DFT results

| compound | space group | case | theory | remark | formation energy from the elements [eV/atom] | experiment |
|---|---|---|---|---|---|---|
| Pt₂Pd₃Cu | P4/mmm, tetragonal | - | r2SCAN+D3(BJ)-ATM | - | -0.06 | - |
| La4PtO8 | Cmmm | - | GGA-PBEsol | - | -2.74 | - |
| zinc-blende ZnSe | - | R3m before relaxation | GGA-PBEsol | - | -0.67 | formation enthalpy -170.5 kJ/mol (α, 298.15 K, third-law evaluation, transpiration vapour pressure) |
| Lu₂CN₂O₂ | P3̄m1, trigonal | - | SevenNet-l3i5 (machine-learned potential) | - | -2.27 | - |
| Mg₂PbSe₂Te | Cmc2₁, orthorhombic | - | WC | doubtful: it includes the strain energy of another functional's geometry | -0.87 | - |
| ordered Mg₀.₅Zn₀.₅Pd | Pm3̄m, cubic | - | HSE | doubtful: it includes the strain energy of another functional's geometry | -0.80 | - |
| Mg₂LaBiO₆ | R3, rhombohedral | R3 ordering, 62% unlike pairs | r²SCAN | - | -2.42 | - |
| HgZnSn₂Sb₄ | Ama2, orthorhombic | - | vdW-DF-cx | doubtful: it includes the strain energy of another functional's geometry | 0.07 | - |
| BaSr2Hg4 | Immm | - | GGA-PBEsol | - | -0.56 | - |
| SrGe₂Te₃ | P3̄m1, trigonal | - | GGA-PBEsol | - | -0.57 | - |
| ScCa₂TaO₆ | Fm3̄m, cubic | - | GGA-PBEsol | - | -3.18 | - |
| BaBi₂In₂O₇ | R32, rhombohedral | - | GGA-PBEsol | - | -1.56 | - |
| Ag3AsO4 | C2/c | - | BEEF-vdW | doubtful: it includes the strain energy of another functional's geometry | -0.68 | Ag3AsO4 (P-43n): formation enthalpy -0.8218 eV/atom (298 K) |
| IrCr₂AsO₈ | Cmmm, orthorhombic | - | r²SCAN | doubtful | -1.70 | - |
| CdSn₃O₄ | I4mm, tetragonal | - | MACE-MPA-0+D3(BJ) (machine-learned potential) | - | -1.35 | - |
| Ru₃PtAl₄ | Pmmm, orthorhombic | - | HSE | - | -1.03 | - |
| TlUF₆ | R3̄, rhombohedral | - | HSE | - | -3.43 | - |
| Li₃MgMo₂Pd₁₈ | I4mm, tetragonal | - | SevenNet-0 (machine-learned potential) | - | -0.29 | - |
| FeNiCl6 | P-31m | - | rev-vdW-DF2 | doubtful | -0.72 | - |
| ZrTaGeSn | P3m1, trigonal | - | OFR2 | - | -0.27 | - |
| CrHf₂NbN₄ | C2/m, monoclinic | - | BLYP | doubtful: it includes the strain energy of another functional's geometry | -1.30 | - |
| BiGaCl₆ | R3̄, rhombohedral | - | r²SCAN | - | -1.14 | - |
| Sr₄PBiSe | I4mm, tetragonal | - | SCAN+rVV10 | - | -1.19 | - |
| spinel Y₂CdS₄ | Fd3̄m, cubic | - | GGA-PBEsol | - | -1.70 | - |
| AgInSe₂ | Imma, orthorhombic | - | r²SCAN | - | -0.44 | AgInSe2 (I-42d): formation enthalpy -241.8 kJ/mol, or -0.6265 eV/atom |
| Ru3In2B2 | Cmmm | - | PET-MAD-S 1.6 (machine-learned potential) | - | -0.09 | - |
| In₃Se₂S | P3m1, trigonal | - | r2SCAN+D3(BJ) | - | -0.69 | - |
| Ca₂TiSnPN₃ | Pm, monoclinic | - | GGA-PBEsol | - | -0.84 | - |
| ordered In₀.₈Ga₀.₂P | I4̄, tetragonal | - | r²SCAN | - | -0.39 | - |
| C₆H₆Br₂As₂O | P1̄, triclinic | - | HSE06+D3(BJ) | - | 0.03 | - |
| RbLiHgTe₂ | I4̄m2, tetragonal | - | MS0 | - | -0.86 | - |
| HfRu5Si4 | P4/mmm | - | r2SCAN+SOC | doubtful: it includes the strain energy of another functional's geometry | -0.65 | - |